compound & space group & case & theory & remark & WF [eV] \\
\hline
TiNb5Mo6 & Immm & (001) surface, 20.3 Å film & LDA & - & 4.4 \\
SrPtAuAl5(100) slab & Imm2, orthorhombic & film thickness 10.3 Å & MS0 & - & 4.1 \\
Ba2ScO4 & I4/mmm & (100) surface, 6.2 Å film & HSE06 & - & 5.0 \\
Ca3Mg2In2(100) slab & Immm, orthorhombic & film thickness 9.3 Å & HSE06 & - & 2.8 \\
V5Pd(100) slab & C2/m, monoclinic & film thickness 17.7 Å & GGA-PBEsol & - & 4.0 \\
Sr2Pb(001) slab & Pnma, orthorhombic & film thickness 5.0 Å & r²SCAN & doubtful & 2.1 \\
SrMg2InSn & I4mm & (100) surface, 4.7 Å film & r²SCAN & - & 3.4 \\
La3Pt3P2 & Cmcm & (001) surface, 7.7 Å film & r2SCAN+SOC & - & 3.8 \\